DFT results

Compound & Space group & Functional & Mean density of states in a window of roughly ±0.2 eV centred on EF [states/eV per atom] \\
\hline
trigonal TiMo2S2Se4 & No. 164 & DFT (LDA) & 0.377 \\